HfF<sub>3</sub>···HF product complex formed by gas-phase abstraction from HfF<sub>4</sub> by atomic hydrogen, doublet; ωB97X-D3(BJ); Hf-F distance (bond that the reaction breaks): 2.43 Å; Hf-F Mayer bond order (bond that the reaction breaks): 0.22; H-F distance (bond that the reaction forms): 0.95 Å; H-F Mayer bond order (bond that the reaction forms): 0.87
gaseous HfF3Cl⁺, doublet, cation of: chlorotrifluorohafnium; ωB97X-D3(BJ); Hf-F distance (center to ligand): 1.864 Å; Hf-Cl distance: 2.641 Å; smallest Cl-Hf-F angle: 99 degrees; largest Cl-Hf-F angle: 108 degrees; smallest F-Hf-F angle: 113 degrees; largest F-Hf-F angle: 114 degrees
gaseous HfF2(OH)⁺, singlet, cation of: difluoro(hydroxo)hafnium; ωB97X-D3(BJ); Hf-F distance (center to ligand): 1.860 Å; Hf-O distance: 1.851 Å; F-Hf-F angle: 111 degrees; F-Hf-O angle: 111 degrees
gaseous HfF2(NH3)⁺, doublet, cation of: amminedifluorohafnium; ωB97X-D3(BJ); Hf-F distance (center to ligand): 1.869 Å; Hf-N distance: 2.314 Å; F-Hf-F angle: 121 degrees; F-Hf-N angle: 119 degrees
gaseous HfF3, name: hafnium trifluoride; ωB97X-D3(BJ); Hf-F distance (center to ligand): 1.911 Å; F-Hf-F angle: 120 degrees
gaseous HfF4(NHMe2), name: (dimethylamine)tetrafluorohafnium; ωB97X-D3(BJ); Hf-F distance (center to ligand): 1.929 Å; Hf-N distance: 2.399 Å; smallest F-Hf-F angle: 99 degrees; largest F-Hf-F angle: 118 degrees; smallest F-Hf-N angle: 80 degrees; largest F-Hf-N angle: 180 degrees
gaseous HfF(NMe2)2⁻, singlet, anion of: bis(dimethylamido)fluorohafnium; ωB97X-D3(BJ); Hf-F distance: 1.959 Å; Hf-N distance (center to ligand): 2.074 Å; F-Hf-N angle: 123 degrees; N-Hf-N angle: 114 degrees
post-reactive complex for HfF<sub>4</sub> + AlH(CH<sub>3</sub>)<sub>2</sub> → HfHF<sub>3</sub> + Al(CH<sub>3</sub>)<sub>2</sub>F (ligand exchange, gas phase), singlet; ωB97X-D3(BJ); Hf-F distance (bond that the reaction breaks): 2.13 Å; Hf-F Mayer bond order (bond that the reaction breaks): 0.45; Al-H distance (bond that the reaction breaks): 4.04 Å; Al-H Mayer bond order (bond that the reaction breaks): 0.00; Hf-H distance (bond that the reaction forms): 1.83 Å; Hf-H Mayer bond order (bond that the reaction forms): 1.00
gaseous HfF(OH)2⁻, singlet, anion of: fluorodihydroxohafnium; ωB97X-D3(BJ); Hf-F distance: 1.960 Å; Hf-O distance (center to ligand): 1.991 Å; F-Hf-O angle: 118 degrees; O-Hf-O angle: 119 degrees
gaseous HfF2Cl, name: chlorodifluorohafnium; ωB97X-D3(BJ); Hf-F distance (center to ligand): 1.904 Å; Hf-Cl distance: 2.343 Å; Cl-Hf-F angle: 121 degrees; F-Hf-F angle: 118 degrees
HfF<sub>4</sub> + CH<sub>3</sub>OH → Hf(CH<sub>3</sub>O)F<sub>3</sub> + HF (gas-phase protonolysis); ωB97X-D3(BJ); Hf-F distance (reacting bond in the first reactant): 1.90 Å; Hf-F Mayer bond order (reacting bond in the first reactant): 0.98; Hirshfeld charge on the Hf in the first reactant: 1.07 e; H-O distance (reacting bond in the second reactant): 0.96 Å; H-O Mayer bond order (reacting bond in the second reactant): 0.98
the transition state of the gas-phase silylation HfF4 + Si2H6 → Hf(SiH3)F3 + SiH3F, singlet path; ωB97X-D3(BJ); Hf-F distance (breaking bond): 2.23 Å; Hf-F Mayer bond order (breaking bond): 0.31; Si-Si distance (breaking bond): 2.70 Å; Si-Si Mayer bond order (breaking bond): 0.51; Hf-Si distance (forming bond): 2.77 Å; Hf-Si Mayer bond order (forming bond): 0.53